Simulation summary

r²SCAN+rVV10 gives the reaction O-Ni(acac)* + H2O → O-Ni(OH)* + Hacac (co-reactant's ligand exchange; following O-H* + Ni(acac)2 → O-Ni(acac)* + Hacac; the grafted Ni is bonded to one O and one OH of the surface) on α-cristobalite SiO2(101) with 4.9 single silanols per nm² (1.63 nm² cell) (remark: this method missed its lab check on barriers; the saddle may be that of another motion) an activation barrier (from the adsorbed state) of 1.81 eV, a transition-state energy (relative to the separated reactants) of 0.89 eV, a reverse barrier (from the adsorbed products) of 0.37 eV and an overall barrier (largest rise from any state to a later one, desorption included) of 2.48 eV.

r²SCAN+rVV10 gives the etch step (*Ge)(*GeH)2Ge• + BCl3(g) → (*Ge)(*GeH)2GeCl + BCl2(g) (the dangling bond taking Cl from BCl3) on H-terminated Ge(110) (one H per surface Ge atom) (1.36 nm² surface cell) (remark: this method missed its lab check on barriers; semilocal DFT tends to lower or remove radicals' barriers) an activation barrier (from the adsorbed state) of 1.27 eV, a transition-state energy (relative to the separated reactants) of 0.95 eV and an overall barrier (largest rise from any state to a later one, desorption included) of 1.54 eV.

HSE06-D3(BJ)//r²SCAN+rVV10 with a ωB97M-V cluster correction predicts that the etch step (*Si)2(*SiH)SiH + CF3(g) → (*Si)2(*SiH)Si• + CHF3(g) (CF3• taking H) on Si(100)(2×1) with two H atoms per dimer (one on each Si) (1.18 nm² surface cell) (remark: r2SCAN+rVV10 missed its lab check on barriers; semilocal DFT tends to lower or remove radicals' barriers) has an activation barrier (from the adsorbed state) of 0.12 eV, a transition-state energy (relative to the separated reactants) of -0.01 eV, a reverse barrier (from the adsorbed products) of 1.40 eV and an overall barrier (largest rise from any state to a later one, desorption included) of 0.15 eV.

r²SCAN+rVV10 predicts that the reaction O-H* + (O)2Zr(NMe2)2* → (O)3Zr(NMe2)* + HNMe2 (later ligand exchange; following O-H* + Zr(NMe2)4 → O-Zr(NMe2)3* + HNMe2 and then O-H* + O-Zr(NMe2)3* → (O)2Zr(NMe2)2* + HNMe2; the grafted Zr is bonded to two O and one OH of the surface) on hydroxylated α-Al2O3(0001), with 15.3 bridging OH per nm² (1.37 nm² cell) (remark: this method missed its lab check on barriers) has an activation barrier of 0.08 eV, a reverse barrier (from the adsorbed products) of 0.98 eV and an overall barrier (largest rise from any state to a later one, desorption included) of 1.02 eV.

r²SCAN+rVV10 gives the etch step (*N)(*O)2Si(NH2) + HF(g) + NH3(g) → (*N)(*O)2SiF + NH3(g) + NH3(g) (HF replacing NH2, with NH3 as the proton's relay) on amorphous Si2N2O with 1.7 NH2, 3.4 OH and 3.4 NH per nm² (at the Si that starts bonded to O at 1.63, O at 1.64, N at 1.71 and N at 1.72 Å, whose 1.71 Å bond breaks, 1.18 nm² cell) (remark: this method missed its lab check on barriers; a higher saddle may lie on the way; a proton is already shared or passed in the adsorbed state; its edge-sharing tetrahedra may be unusually reactive; one patch of a glass that a learned potential made; one site of one small amorphous model; other bonds change too; the saddle covers only a later part of the step; the saddle may be that of another motion; the surface is metastable, as it has a lower form) an activation barrier (from the adsorbed state) of 0.43 eV.

r²SCAN+rVV10 predicts that the reaction AlHMe2 → AlMe2* + H* (dissociative adsorption) on uncovered Ta(110) surface (1.23 nm² surface cell) (remark: this method missed its lab check on barriers; no saddle was found) has an activation barrier (from the start of the path) of 0.00 eV.

RPBE//r²SCAN+rVV10 predicts that the reaction O-H* + O-SnMe(NMe2)2* → (O)2SnMe(NMe2)* + HNMe2 (later ligand exchange; following O-H* + SnMe(NMe2)3 → O-SnMe(NMe2)2* + HNMe2; the grafted Sn is bonded to one O and one OH of the surface) on hydroxylated rutile SnO2(110) with 4.7 on-top OH and 4.7 bridging OH per square nanometre (1.29 nm² surface cell) (remark: r2SCAN+rVV10 missed its lab check on barriers; sensitive to the slab's thickness) has an activation barrier of 0.32 eV.

r²SCAN+rVV10 gives the etch step *Ga + *AsH2 + HF(g) → *Ga-F + AsH3(g) (HF turning AsH2 into AsH3; once the site has reacted with 2 HF) on bare GaAs(110) slab (1.35 nm² surface cell) (remark: not checked against measurements) an activation barrier (from the adsorbed state) of 0.08 eV, a transition-state energy (relative to the separated reactants) of -0.41 eV and a reverse barrier (from the adsorbed products) of 0.43 eV.